Relaxed structures from a DFT study of Bi on Ti's site at the top of the slip by 1/3[-12-10] on (10-10) in Ti (P63/mmc)

They can include metastable forms and reference structures, such as a clean host or a free molecule. Learned potentials proposed many of the starting structures, and made any amorphous part.

A guest at one site (BiTi143, net moment 1.7 μB), relaxed in r2SCAN with the slip held:
144
Lattice="5.8718 -9.2776 0 5.8718 9.2776 0 0.4404 0 23.0666" pbc="T T T"
Ti 5.873 -5.799 0.77
Ti 2.936 -1.164 0.762
Ti 5.871 -1.159 0.771
Ti 8.807 -1.156 0.771
Ti 2.936 3.484 0.762
Ti 5.871 3.478 0.771
Ti 8.807 3.475 0.771
Ti 5.873 8.118 0.77
Ti 4.403 -3.485 1.627
Ti 7.34 -3.475 1.628
Ti 1.473 1.16 1.631
Ti 4.397 1.16 1.625
Ti 7.339 1.16 1.638
Ti 10.279 1.16 1.637
Ti 4.403 5.805 1.627
Ti 7.34 5.795 1.628
Ti 4.402 -5.801 3.31
Ti 7.343 -5.798 3.294
Ti 1.471 -1.16 3.294
Ti 4.399 -1.16 3.284
Ti 7.343 -1.162 3.312
Ti 10.274 -1.158 3.31
Ti 4.399 3.48 3.284
Ti 7.343 3.481 3.312
Ti 5.874 -8.118 4.19
Ti 2.939 -3.484 4.184
Ti 5.867 -3.483 4.176
Ti 8.811 -3.474 4.184
Ti 2.938 1.16 4.196
Ti 5.869 1.16 4.178
Ti 8.809 1.16 4.194
Ti 5.867 5.803 4.176
Ti 5.895 -5.801 5.821
Ti 2.937 -1.196 5.816
Ti 5.843 -1.17 5.801
Ti 8.812 -1.147 5.836
Ti 2.937 3.515 5.816
Ti 5.843 3.49 5.801
Ti 8.812 3.466 5.836
Ti 5.895 8.121 5.821
Ti 7.323 -3.444 6.736
Ti 1.48 1.16 6.731
Ti 4.42 1.16 6.725
Ti 7.305 1.16 6.742
Ti 7.323 5.764 6.736
Ti 4.419 -3.504 6.762
Ti 10.286 1.16 6.767
Ti 4.419 5.823 6.762
Ti 7.309 -5.715 8.271
Ti 1.438 -1.244 8.271
Ti 4.44 -1.212 8.297
Ti 7.327 -1.136 8.31
Ti 4.44 3.531 8.297
Ti 7.327 3.455 8.31
Ti 4.411 -5.796 8.367
Ti 10.283 -1.162 8.367
Ti 2.914 -3.452 9.323
Ti 8.786 -3.506 9.323
Ti 8.811 1.16 9.338
Ti 5.767 -8.118 9.392
Ti 5.893 -3.456 9.437
Bi 2.916 1.16 9.423
Ti 5.893 5.776 9.437
Ti 5.995 1.16 9.514
Ti 4.868 -5.809 11.039
Ti 7.754 -5.713 10.987
Ti 1.882 -1.245 10.987
Ti 7.742 -1.15 10.962
Ti 10.74 -1.149 11.039
Ti 7.742 3.47 10.962
Ti 4.884 -1.174 11.054
Ti 4.884 3.494 11.054
Ti 3.377 -3.49 12.015
Ti 9.249 -3.468 12.015
Ti 9.23 1.16 12.036
Ti 6.301 -8.118 12.105
Ti 6.307 -3.473 12.089
Ti 6.323 1.16 12.144
Ti 6.307 5.793 12.089
Ti 3.404 1.16 12.23
Ti 6.324 -5.808 13.637
Ti 3.375 -1.171 13.614
Ti 9.238 -1.163 13.61
Ti 3.375 3.49 13.614
Ti 9.238 3.482 13.61
Ti 6.324 8.128 13.637
Ti 6.312 -1.162 13.656
Ti 6.312 3.482 13.656
Ti 4.843 -3.483 14.557
Ti 7.779 -3.482 14.559
Ti 1.934 1.16 14.599
Ti 4.824 1.16 14.62
Ti 7.789 1.16 14.575
Ti 10.707 1.16 14.558
Ti 4.843 5.803 14.557
Ti 7.779 5.801 14.559
Ti 4.843 -5.799 16.189
Ti 7.787 -5.792 16.206
Ti 1.915 -1.167 16.206
Ti 4.836 -1.169 16.208
Ti 7.783 -1.162 16.197
Ti 10.715 -1.159 16.189
Ti 4.836 3.488 16.208
Ti 7.783 3.481 16.197
Ti 6.309 -8.118 17.081
Ti 3.376 -3.483 17.082
Ti 6.312 -3.479 17.082
Ti 9.248 -3.475 17.082
Ti 3.375 1.16 17.119
Ti 6.315 1.16 17.092
Ti 9.252 1.16 17.093
Ti 6.312 5.798 17.082
Ti 6.31 -5.801 18.752
Ti 3.376 -1.167 18.764
Ti 6.313 -1.16 18.757
Ti 9.249 -1.161 18.756
Ti 3.376 3.486 18.764
Ti 6.313 3.48 18.757
Ti 9.249 3.48 18.756
Ti 6.31 8.12 18.752
Ti 4.847 -3.48 19.618
Ti 7.777 -3.478 19.618
Ti 1.907 1.16 19.626
Ti 4.845 1.16 19.627
Ti 7.783 1.16 19.621
Ti 10.715 1.16 19.622
Ti 4.847 5.8 19.618
Ti 7.777 5.798 19.618
Ti 4.846 -5.799 21.301
Ti 7.778 -5.797 21.3
Ti 1.906 -1.162 21.3
Ti 4.845 -1.161 21.301
Ti 7.78 -1.16 21.3
Ti 10.718 -1.159 21.301
Ti 4.845 3.48 21.301
Ti 7.78 3.479 21.3
Ti 6.312 -8.118 22.158
Ti 3.376 -3.482 22.15
Ti 6.312 -3.479 22.155
Ti 9.248 -3.476 22.15
Ti 3.375 1.16 22.155
Ti 6.314 1.16 22.157
Ti 9.248 1.16 22.157
Ti 6.312 5.798 22.155

A guest at one site (BiTi143, net moment 1 μB), relaxed in r2SCAN with the slip held:
144
Lattice="5.8718 -9.2776 0 5.8718 9.2776 0 0.4404 0 23.0666" pbc="T T T"
Ti 5.867 -5.799 0.773
Ti 2.935 -1.159 0.77
Ti 5.875 -1.159 0.766
Ti 8.807 -1.16 0.77
Ti 2.939 3.479 0.777
Ti 5.866 3.479 0.77
Ti 8.812 3.479 0.773
Ti 5.875 8.117 0.766
Ti 4.408 -3.474 1.639
Ti 7.338 -3.488 1.634
Ti 1.466 1.168 1.634
Ti 4.403 1.156 1.639
Ti 7.339 1.16 1.631
Ti 10.28 1.155 1.639
Ti 4.403 5.802 1.639
Ti 7.339 5.798 1.631
Ti 4.401 -5.799 3.303
Ti 7.333 -5.799 3.325
Ti 4.411 -1.16 3.318
Ti 7.341 -1.172 3.29
Ti 10.282 -1.16 3.318
Ti 1.469 -1.147 3.29
Ti 4.404 3.479 3.307
Ti 7.332 3.479 3.298
Ti 5.869 -8.117 4.21
Ti 2.919 -3.481 4.178
Ti 5.869 -3.48 4.21
Ti 8.809 -3.476 4.199
Ti 2.937 1.157 4.199
Ti 5.89 1.159 4.19
Ti 8.791 1.162 4.178
Ti 5.89 5.799 4.19
Ti 5.821 -5.799 5.834
Ti 2.924 -1.167 5.802
Ti 5.902 -1.161 5.828
Ti 8.796 -1.153 5.802
Ti 2.968 3.479 5.819
Ti 5.874 3.479 5.845
Ti 8.786 3.479 5.82
Ti 5.902 8.119 5.828
Ti 4.354 -3.449 6.721
Ti 4.416 1.132 6.709
Ti 10.226 1.13 6.721
Ti 4.416 5.827 6.709
Ti 7.37 -3.435 6.755
Ti 1.499 1.115 6.755
Ti 7.346 1.176 6.781
Ti 7.346 5.782 6.781
Ti 4.342 -5.799 8.268
Ti 4.422 -1.154 8.304
Ti 7.379 -1.178 8.333
Ti 10.294 -1.165 8.304
Ti 1.507 -1.142 8.333
Ti 4.392 3.479 8.289
Ti 7.341 3.479 8.408
Bi 7.296 -5.799 8.454
Ti 5.83 1.177 9.328
Ti 5.83 5.781 9.328
Ti 5.821 -8.208 9.38
Ti 2.969 -3.472 9.438
Ti 5.821 -3.389 9.38
Ti 8.841 1.153 9.438
Ti 8.867 -3.4 9.46
Ti 2.995 1.081 9.46
Ti 4.804 -5.799 10.947
Ti 7.768 -1.18 11.04
Ti 10.671 -1.185 10.955
Ti 1.896 -1.139 11.04
Ti 4.8 -1.134 10.955
Ti 4.87 3.479 10.991
Ti 7.827 3.479 11.102
Ti 7.862 -5.799 11.199
Ti 6.282 -8.12 12.049
Ti 6.282 -3.477 12.049
Ti 6.318 1.159 12.017
Ti 6.318 5.799 12.017
Ti 3.386 -3.46 12.085
Ti 9.263 -3.488 12.083
Ti 9.258 1.14 12.085
Ti 3.391 1.169 12.083
Ti 6.29 -5.799 13.644
Ti 3.373 -1.152 13.642
Ti 6.298 -1.157 13.611
Ti 9.245 -1.167 13.642
Ti 6.31 3.479 13.631
Ti 9.27 3.479 13.642
Ti 6.298 8.115 13.611
Ti 3.415 3.479 13.684
Ti 7.772 -3.491 14.542
Ti 1.901 1.171 14.542
Ti 7.778 1.16 14.546
Ti 7.778 5.799 14.546
Ti 4.843 -3.471 14.566
Ti 4.855 1.152 14.56
Ti 10.715 1.152 14.566
Ti 4.855 5.806 14.56
Ti 4.845 -5.799 16.203
Ti 7.775 -5.799 16.205
Ti 1.9 -1.157 16.18
Ti 4.846 -1.157 16.202
Ti 7.772 -1.162 16.18
Ti 10.718 -1.162 16.202
Ti 4.858 3.479 16.205
Ti 7.784 3.479 16.195
Ti 6.313 -8.118 17.081
Ti 3.373 -3.476 17.077
Ti 6.313 -3.479 17.081
Ti 9.246 -3.48 17.068
Ti 3.374 1.16 17.068
Ti 6.317 1.16 17.082
Ti 9.245 1.156 17.077
Ti 6.317 5.799 17.082
Ti 3.371 -1.157 18.749
Ti 9.243 -1.162 18.749
Ti 6.309 -5.799 18.758
Ti 6.316 -1.16 18.752
Ti 3.379 3.479 18.753
Ti 6.315 3.479 18.758
Ti 9.248 3.479 18.752
Ti 6.316 8.119 18.752
Ti 4.843 -3.476 19.615
Ti 7.781 -3.483 19.617
Ti 1.909 1.164 19.617
Ti 4.844 1.158 19.612
Ti 7.781 1.16 19.618
Ti 10.715 1.157 19.615
Ti 4.844 5.801 19.612
Ti 7.781 5.798 19.618
Ti 4.843 -5.799 21.296
Ti 7.78 -5.799 21.306
Ti 1.909 -1.159 21.296
Ti 4.844 -1.159 21.298
Ti 7.781 -1.161 21.296
Ti 10.715 -1.161 21.298
Ti 4.843 3.479 21.295
Ti 7.782 3.479 21.303
Ti 6.311 -8.118 22.155
Ti 3.378 -3.478 22.156
Ti 6.311 -3.48 22.155
Ti 9.249 -3.48 22.157
Ti 3.377 1.161 22.157
Ti 6.311 1.16 22.153
Ti 9.25 1.159 22.156
Ti 6.311 5.798 22.153

A guest at one site (BiTi143, net moment 0.7 μB), relaxed in r2SCAN with the slip held:
144
Lattice="5.8718 -9.2776 0 5.8718 9.2776 0 0.4404 0 23.0666" pbc="T T T"
Ti 5.873 -5.799 0.754
Ti 2.935 -1.16 0.752
Ti 5.873 -1.161 0.77
Ti 8.806 -1.161 0.77
Ti 2.935 3.479 0.752
Ti 5.873 3.481 0.77
Ti 8.806 3.48 0.77
Ti 5.873 8.118 0.754
Ti 4.404 -3.48 1.627
Ti 7.34 -3.469 1.631
Ti 1.468 1.16 1.617
Ti 4.409 1.16 1.634
Ti 7.34 1.16 1.638
Ti 10.268 1.16 1.633
Ti 4.404 5.8 1.627
Ti 7.34 5.789 1.631
Ti 4.419 -5.791 3.3
Ti 7.342 -5.765 3.273
Ti 1.471 -1.193 3.273
Ti 4.386 -1.172 3.297
Ti 10.291 -1.168 3.3
Ti 7.339 -1.141 3.317
Ti 4.386 3.491 3.297
Ti 7.339 3.46 3.317
Ti 5.871 -8.118 4.14
Ti 2.939 1.16 4.144
Ti 2.94 -3.498 4.195
Ti 5.87 -3.466 4.194
Ti 8.812 -3.461 4.195
Ti 5.841 1.16 4.208
Ti 8.832 1.16 4.213
Ti 5.87 5.785 4.194
Ti 5.846 -5.745 5.813
Ti 2.963 -1.224 5.813
Ti 5.86 -1.157 5.839
Ti 8.818 -1.155 5.85
Ti 2.963 3.543 5.813
Ti 5.86 3.477 5.839
Ti 8.818 3.474 5.85
Ti 5.846 8.064 5.813
Ti 7.329 1.16 6.749
Ti 4.41 -3.482 6.776
Ti 7.329 -3.496 6.769
Bi 1.478 1.16 6.761
Ti 10.258 1.16 6.836
Ti 4.41 5.801 6.776
Ti 7.329 5.815 6.769
Ti 4.433 1.16 6.861
Ti 7.337 -1.154 8.31
Ti 7.337 3.474 8.31
Ti 4.341 -5.752 8.398
Ti 7.334 -5.731 8.356
Ti 1.462 -1.228 8.356
Ti 4.476 -1.198 8.377
Ti 10.212 -1.206 8.398
Ti 4.476 3.518 8.377
Ti 5.822 -8.118 9.433
Ti 2.908 -3.454 9.37
Ti 8.78 -3.504 9.37
Ti 2.979 1.16 9.439
Ti 5.902 1.16 9.447
Ti 8.784 1.16 9.351
Ti 5.9 -3.489 9.451
Ti 5.9 5.809 9.451
Ti 7.785 -5.81 10.984
Ti 7.748 -1.173 10.955
Ti 1.914 -1.148 10.984
Ti 7.748 3.492 10.955
Ti 4.87 -5.803 11.067
Ti 4.845 -1.156 11.052
Ti 10.742 -1.156 11.067
Ti 4.845 3.476 11.052
Ti 3.367 -3.488 12.04
Ti 9.238 -3.47 12.04
Ti 9.224 1.16 12.02
Ti 6.332 -8.118 12.052
Ti 6.321 -3.483 12.093
Ti 3.379 1.16 12.078
Ti 6.316 1.16 12.09
Ti 6.321 5.802 12.093
Ti 6.326 -5.805 13.64
Ti 3.371 -1.17 13.628
Ti 6.318 -1.161 13.628
Ti 9.234 -1.155 13.614
Ti 3.371 3.49 13.628
Ti 6.318 3.48 13.628
Ti 9.234 3.474 13.614
Ti 6.326 8.125 13.64
Ti 4.843 -3.485 14.546
Ti 10.712 1.16 14.525
Ti 4.843 5.804 14.546
Ti 7.78 -3.479 14.56
Ti 1.916 1.16 14.559
Ti 4.844 1.16 14.557
Ti 7.78 1.16 14.557
Ti 7.78 5.798 14.56
Ti 4.84 -5.803 16.181
Ti 7.784 -5.799 16.196
Ti 1.912 -1.159 16.196
Ti 4.845 -1.163 16.187
Ti 7.78 -1.16 16.193
Ti 10.711 -1.156 16.181
Ti 4.845 3.482 16.187
Ti 7.78 3.479 16.193
Ti 6.308 -8.118 17.065
Ti 3.378 -3.48 17.076
Ti 6.31 -3.482 17.073
Ti 9.25 -3.478 17.076
Ti 3.38 1.16 17.08
Ti 6.312 1.16 17.076
Ti 9.249 1.16 17.074
Ti 6.31 5.802 17.073
Ti 6.31 -5.801 18.745
Ti 3.379 -1.161 18.748
Ti 6.311 -1.161 18.747
Ti 9.249 -1.159 18.747
Ti 3.379 3.48 18.748
Ti 6.311 3.48 18.747
Ti 9.249 3.478 18.747
Ti 6.31 8.121 18.745
Ti 4.845 -3.48 19.611
Ti 7.779 -3.478 19.61
Ti 1.909 1.16 19.607
Ti 4.846 1.16 19.614
Ti 7.78 1.16 19.612
Ti 10.714 1.16 19.612
Ti 4.845 5.799 19.611
Ti 7.779 5.797 19.61
Ti 4.844 -5.798 21.293
Ti 7.78 -5.797 21.288
Ti 1.908 -1.161 21.288
Ti 4.845 -1.161 21.293
Ti 7.78 -1.157 21.294
Ti 10.716 -1.16 21.293
Ti 4.845 3.481 21.293
Ti 7.78 3.476 21.294
Ti 6.311 -8.118 22.145
Ti 3.375 -3.482 22.148
Ti 6.314 -3.477 22.149
Ti 9.247 -3.476 22.148
Ti 3.377 1.16 22.145
Ti 6.314 5.796 22.149
Ti 6.31 1.16 22.157
Ti 9.25 1.16 22.156

A guest at one site (BiTi143), relaxed in r2SCAN with the slip held:
144
Lattice="5.8718 -9.2776 0 5.8718 9.2776 0 0.4404 0 23.0666" pbc="T T T"
Ti 5.835 -5.799 0.74
Ti 5.908 3.479 0.739
Ti 5.872 -1.16 0.77
Ti 8.808 -1.175 0.761
Ti 2.936 -1.145 0.761
Bi 2.935 3.479 0.784
Ti 8.808 3.479 0.778
Ti 5.872 8.118 0.77
Ti 4.407 -3.479 1.63
Ti 7.337 1.16 1.63
Ti 10.279 1.16 1.63
Ti 7.337 5.798 1.63
Ti 7.317 -3.413 1.673
Ti 1.446 1.094 1.673
Ti 4.426 1.094 1.672
Ti 4.426 5.865 1.672
Ti 4.419 -5.799 3.308
Ti 1.469 -1.179 3.32
Ti 4.404 -1.18 3.32
Ti 7.34 -1.14 3.32
Ti 10.276 -1.14 3.32
Ti 7.324 3.479 3.308
Ti 7.341 -5.799 3.373
Ti 4.402 3.479 3.372
Ti 5.888 -8.126 4.215
Ti 2.936 -3.493 4.204
Ti 5.888 -3.471 4.215
Ti 5.856 1.151 4.214
Ti 8.807 1.174 4.204
Ti 5.856 5.807 4.214
Ti 8.808 -3.446 4.265
Ti 2.936 1.126 4.265
Ti 5.875 3.479 5.849
Ti 8.807 3.479 5.84
Ti 5.868 -5.799 5.851
Ti 2.936 -1.172 5.857
Ti 5.872 -1.16 5.853
Ti 8.808 -1.147 5.857
Ti 2.936 3.479 5.877
Ti 5.872 8.118 5.853
Ti 4.403 -3.48 6.773
Ti 7.34 -3.478 6.799
Ti 1.468 1.158 6.799
Ti 4.405 1.157 6.799
Ti 7.34 1.159 6.773
Ti 10.275 1.16 6.773
Ti 4.405 5.801 6.799
Ti 7.34 5.799 6.773
Ti 4.402 -5.799 8.343
Ti 7.34 3.479 8.339
Ti 7.336 -5.799 8.359
Ti 1.468 -1.164 8.35
Ti 4.404 -1.165 8.351
Ti 7.339 -1.155 8.35
Ti 10.276 -1.154 8.351
Ti 4.41 3.479 8.354
Ti 5.869 -8.119 9.387
Ti 2.935 -3.482 9.382
Ti 5.869 -3.478 9.387
Ti 8.809 -3.478 9.392
Ti 2.937 1.159 9.392
Ti 5.875 1.159 9.392
Ti 8.806 1.162 9.382
Ti 5.875 5.799 9.392
Ti 4.845 -5.799 11.01
Ti 7.785 -5.799 11.022
Ti 1.908 -1.163 11.013
Ti 4.844 -1.162 11.014
Ti 7.78 -1.157 11.013
Ti 10.716 -1.157 11.014
Ti 4.843 3.479 11.016
Ti 7.776 3.479 11.004
Ti 6.314 -8.118 12.048
Ti 3.375 -3.481 12.046
Ti 6.314 -3.479 12.048
Ti 9.247 1.161 12.046
Ti 9.249 -3.479 12.052
Ti 3.377 1.159 12.052
Ti 6.311 1.159 12.052
Ti 6.311 5.799 12.052
Ti 6.312 -5.799 13.618
Ti 3.376 -1.16 13.617
Ti 6.312 -1.161 13.619
Ti 9.248 -1.159 13.617
Ti 3.378 3.479 13.622
Ti 6.312 3.479 13.617
Ti 9.247 3.479 13.616
Ti 6.312 8.119 13.619
Ti 4.845 -3.479 14.542
Ti 7.781 -3.479 14.546
Ti 1.909 1.16 14.546
Ti 4.844 1.159 14.547
Ti 7.78 1.159 14.543
Ti 10.716 1.159 14.542
Ti 4.844 5.799 14.547
Ti 7.78 5.799 14.543
Ti 4.845 -5.799 16.181
Ti 7.78 -5.799 16.185
Ti 1.91 -1.16 16.182
Ti 4.843 -1.161 16.182
Ti 7.782 -1.159 16.182
Ti 10.715 -1.159 16.182
Ti 4.845 3.479 16.185
Ti 7.779 3.479 16.181
Ti 6.315 -8.121 17.068
Ti 3.376 -3.477 17.065
Ti 6.315 -3.476 17.068
Ti 9.248 -3.483 17.07
Ti 3.376 1.164 17.07
Ti 6.309 1.156 17.068
Ti 9.248 1.157 17.065
Ti 6.309 5.802 17.068
Ti 6.313 -5.799 18.731
Ti 6.312 -1.16 18.746
Ti 9.248 -1.17 18.738
Ti 3.376 -1.149 18.738
Ti 6.311 3.479 18.731
Ti 9.248 3.479 18.729
Ti 6.312 8.118 18.746
Ti 3.376 3.479 18.754
Ti 4.835 -3.479 19.598
Ti 7.774 -3.476 19.619
Ti 1.902 1.156 19.619
Ti 4.85 1.156 19.62
Ti 7.79 1.16 19.598
Ti 10.707 1.16 19.598
Ti 4.85 5.802 19.62
Ti 7.79 5.798 19.598
Ti 4.833 -5.799 21.276
Ti 7.739 -5.799 21.271
Ti 1.917 -1.159 21.282
Ti 4.835 -1.159 21.283
Ti 7.789 -1.161 21.282
Ti 10.707 -1.16 21.283
Ti 4.885 3.479 21.271
Ti 7.791 3.479 21.276
Ti 6.273 -8.145 22.129
Ti 3.376 -3.488 22.144
Ti 6.273 -3.452 22.129
Ti 9.248 -3.42 22.135
Ti 3.376 1.101 22.135
Ti 6.351 1.132 22.129
Ti 9.248 1.168 22.144
Ti 6.351 5.826 22.129

A guest at one site (BiTi143, net moment 0.1 μB), relaxed in r2SCAN with the slip held:
144
Lattice="5.8718 -9.2776 0 5.8718 9.2776 0 0.4404 0 23.0666" pbc="T T T"
Ti 5.875 -5.799 0.83
Ti 2.936 -1.18 0.777
Ti 5.872 -1.139 0.777
Ti 8.808 -1.14 0.777
Ti 2.932 3.479 0.829
Ti 5.856 3.479 0.765
Ti 8.824 3.479 0.765
Ti 5.872 8.098 0.777
Ti 7.34 1.175 1.644
Ti 7.34 5.783 1.644
Ti 4.421 -3.471 1.652
Ti 7.34 -3.442 1.698
Ti 1.468 1.123 1.698
Ti 4.387 1.152 1.652
Ti 10.293 1.152 1.652
Ti 4.387 5.806 1.652
Ti 4.398 -5.799 3.323
Ti 7.34 -5.799 3.344
Ti 1.468 -1.17 3.331
Ti 4.404 -1.16 3.326
Ti 10.276 -1.16 3.326
Ti 7.34 -1.149 3.331
Ti 4.409 3.479 3.322
Ti 7.34 3.479 3.317
Ti 5.872 -8.118 4.229
Ti 2.936 -3.479 4.207
Ti 5.872 -3.479 4.229
Ti 8.808 -3.479 4.228
Ti 2.936 1.159 4.228
Ti 5.872 1.159 4.206
Ti 8.807 1.159 4.207
Ti 5.872 5.799 4.206
Ti 5.87 3.479 5.843
Ti 8.809 3.479 5.845
Ti 5.87 -5.799 5.86
Ti 2.937 -1.164 5.853
Ti 5.871 -1.155 5.852
Ti 8.808 -1.155 5.853
Ti 2.938 3.479 5.858
Ti 5.871 8.114 5.852
Ti 4.404 -3.479 6.781
Ti 7.34 -3.477 6.784
Ti 1.468 1.158 6.784
Ti 4.404 1.158 6.781
Ti 7.339 1.162 6.775
Ti 10.275 1.16 6.781
Ti 4.404 5.8 6.781
Ti 7.339 5.796 6.775
Ti 4.4 -5.799 8.35
Ti 1.468 -1.161 8.348
Ti 4.404 -1.16 8.349
Ti 7.34 -1.158 8.348
Ti 10.276 -1.159 8.349
Ti 4.408 3.479 8.344
Ti 7.338 3.479 8.343
Ti 7.341 -5.799 8.352
Ti 5.872 -8.117 9.386
Ti 2.934 -3.478 9.382
Ti 5.872 -3.48 9.386
Ti 8.809 -3.48 9.388
Ti 2.938 1.16 9.388
Ti 5.872 1.158 9.384
Ti 8.805 1.159 9.382
Ti 5.872 5.8 9.384
Ti 4.847 -5.799 11.013
Ti 7.78 -5.799 11.014
Ti 1.908 -1.161 11.009
Ti 4.844 -1.159 11.01
Ti 7.78 -1.158 11.009
Ti 10.716 -1.16 11.01
Ti 4.841 3.479 11.005
Ti 7.78 3.479 11.006
Ti 6.313 -8.119 12.048
Ti 3.377 -3.479 12.043
Ti 6.313 -3.478 12.048
Ti 6.311 1.16 12.045
Ti 9.249 1.159 12.043
Ti 6.311 5.799 12.045
Ti 9.248 -3.479 12.05
Ti 3.376 1.159 12.05
Ti 6.313 -5.799 13.617
Ti 3.376 -1.161 13.615
Ti 6.313 -1.159 13.615
Ti 9.247 -1.159 13.615
Ti 3.377 3.479 13.616
Ti 6.31 3.479 13.612
Ti 9.248 3.479 13.613
Ti 6.313 8.118 13.615
Ti 4.847 -3.477 14.541
Ti 7.781 -3.483 14.543
Ti 1.909 1.164 14.543
Ti 4.842 1.157 14.542
Ti 7.78 1.157 14.538
Ti 10.718 1.158 14.541
Ti 4.842 5.802 14.542
Ti 7.78 5.802 14.538
Ti 4.844 -5.799 16.169
Ti 7.78 -5.799 16.191
Ti 1.909 -1.15 16.176
Ti 4.844 -1.16 16.183
Ti 7.78 -1.169 16.176
Ti 10.716 -1.16 16.183
Ti 4.844 3.479 16.169
Ti 7.78 3.479 16.167
Ti 6.306 -8.122 17.076
Ti 3.367 -3.479 17.056
Ti 6.306 -3.475 17.076
Ti 9.254 -3.475 17.077
Ti 3.382 1.156 17.077
Ti 6.322 1.159 17.056
Ti 9.239 1.159 17.056
Ti 6.322 5.799 17.056
Ti 6.272 -5.799 18.718
Ti 3.368 -1.159 18.731
Ti 6.321 -1.161 18.731
Ti 9.24 -1.16 18.731
Ti 3.417 3.479 18.718
Ti 6.322 3.479 18.723
Ti 9.237 3.479 18.723
Ti 6.321 8.119 18.731
Ti 4.805 -3.452 19.587
Ti 7.781 -3.419 19.592
Ti 1.909 1.099 19.592
Ti 4.883 1.131 19.586
Ti 10.677 1.132 19.587
Ti 7.78 1.169 19.601
Ti 4.883 5.827 19.586
Ti 7.78 5.789 19.601
Ti 4.806 -5.799 21.262
Bi 7.779 -5.799 21.301
Ti 4.845 -1.16 21.294
Ti 7.78 -1.175 21.286
Ti 10.716 -1.159 21.294
Ti 1.908 -1.144 21.286
Ti 4.882 3.479 21.261
Ti 7.78 3.479 21.301
Ti 3.378 -3.479 22.146
Ti 6.31 1.16 22.145
Ti 9.25 1.16 22.146
Ti 6.31 5.798 22.145
Ti 6.29 -8.183 22.189
Ti 6.29 -3.414 22.189
Ti 9.271 -3.414 22.188
Ti 3.399 1.095 22.188
